{"compound": "Al-terminated Ni₂Al₃(101̄1) with an adlayer of CH₃C", "system": "surface cell area 1.21 nm²", "method": "optB88-vdW//rev-vdW-DF2", "remark": "not checked against measurements; the surface itself rearranges; a forced packing, past saturation", "E_f per adsorbate at 9.9 nm⁻² (average, referenced to CH₄(g) and H₂(g)) [eV]": 2.23}
{"compound": "N(CH₃)₂ adsorbed on Al/Ru-terminated RuAl(110)", "system": "surface cell area 1.01 nm²", "method": "rev-vdW-DF2", "remark": "not checked against measurements; at best metastable in rev-vdW-DF2; a forced packing, past saturation", "adlayer formation energy per adsorbate at 7.9 nm⁻², from CH₄(g), NH₃(g) and H₂(g) [eV]": 3.52}
{"compound": "adlayer of OH on Al/Cu-terminated θ-CuAl₂(101)", "system": "surface cell area 1.41 nm²", "method": "optB88-vdW//rev-vdW-DF2", "remark": "not checked against measurements; the surface itself rearranges; at best metastable in rev-vdW-DF2; may be far too high, as forms that rebuild the surface were set aside", "E_f per adsorbate at 12.1 nm⁻² (average, referenced to H₂O(g) and H₂(g)) [eV]": -1.40}
{"compound": "adsorbed NH on the (100) surface of rhodium", "system": "surface cell area 1.16 nm²", "method": "RPBE//rev-vdW-DF2", "remark": "lies above a mixture of thinner and denser layers in rev-vdW-DF2", "E_f per adsorbate at 8.6 nm⁻² (average, referenced to NH₃(g) and H₂(g)) [eV]": 0.55}
{"compound": "adlayer of ZrCp on Al-terminated D023-ZrAl3(110)", "system": "surface cell area 2.45 nm²", "method": "r²SCAN+rVV10//rev-vdW-DF2", "remark": "not checked against measurements", "mean energy of formation per adsorbate from Zr(s), CH₄(g) and H₂(g) at 0.4 per nm² [eV]": 3.96, "mean energy of formation per adsorbate from Zr(s), CH₄(g) and H₂(g) at 0.8 per nm² [eV]": 3.94, "mean energy of formation per adsorbate from Zr(s), CH₄(g) and H₂(g) at 1.6 per nm² [eV]": 3.95, "mean energy of formation per adsorbate from Zr(s), CH₄(g) and H₂(g) at 2.0 per nm² [eV]": 3.96, "mean energy of formation per adsorbate from Zr(s), CH₄(g) and H₂(g) at 2.9 per nm² [eV]": 4.09, "mean energy of formation per adsorbate from Zr(s), CH₄(g) and H₂(g) at 3.3 per nm² [eV]": 4.23}
{"compound": "adlayer of EtCp on Al-terminated NiAl(100)", "system": "surface cell area 1.0 nm²", "method": "RPBE//rev-vdW-DF2", "remark": "not checked against measurements; at best metastable in rev-vdW-DF2; a forced packing, past saturation", "E_f per adsorbate at 5.0 nm⁻² (average, referenced to CH₄(g) and H₂(g)) [eV]": 8.89}
{"compound": "SiCl adsorbed on Si/Ti-terminated Ti₅Si₃(0001)", "system": "surface cell area 1.44 nm²", "method": "RPBE//rev-vdW-DF2", "remark": "not checked against measurements; at best metastable in rev-vdW-DF2", "adlayer formation energy per adsorbate at 6.9 nm⁻², from SiH₄(g), HCl(g) and H₂(g) [eV]": -0.84, "adlayer formation energy per adsorbate at 9.0 nm⁻², from SiH₄(g), HCl(g) and H₂(g) [eV]": -0.67}
{"compound": "an adlayer of dmap on Al/Cu-terminated η2-CuAl(001) (axes b < c < a)", "system": "1.23 nm² cell, dmap: 1-dimethylamino-2-propoxide", "method": "optB88-vdW//rev-vdW-DF2", "remark": "not checked against measurements", "ΔEf per adsorbate at θ = 0.8 nm⁻² (ref. CH₄(g), H₂O(g), NH₃(g), H₂(g)) [eV]": 2.00, "ΔEf per adsorbate at θ = 1.6 nm⁻² (ref. CH₄(g), H₂O(g), NH₃(g), H₂(g)) [eV]": 1.96, "ΔEf per adsorbate at θ = 2.4 nm⁻² (ref. CH₄(g), H₂O(g), NH₃(g), H₂(g)) [eV]": 2.01, "ΔEf per adsorbate at θ = 3.2 nm⁻² (ref. CH₄(g), H₂O(g), NH₃(g), H₂(g)) [eV]": 2.41}
{"compound": "adsorbed SiF on the (100) surface of iridium", "system": "surface cell area 1.19 nm²", "method": "optB88-vdW//rev-vdW-DF2", "remark": "at best metastable in rev-vdW-DF2; a forced packing, past saturation", "adlayer formation energy per adsorbate at 14.3 nm⁻², from HF(g), SiH₄(g) and H₂(g) [eV]": -2.43}
{"compound": "adlayer of atomic Ni on Ni/Si-terminated NiSi(010) (axes b < a < c)", "system": "surface cell area 1.16 nm²", "method": "optB88-vdW//rev-vdW-DF2", "remark": "not checked against measurements; the surface itself rearranges; lies above a mixture of thinner and denser layers in rev-vdW-DF2; may be far too high, as forms that rebuild the surface were set aside", "average formation energy per adsorbed species at 13.9 per square nanometre, referred to solid nickel [eV]": -0.08}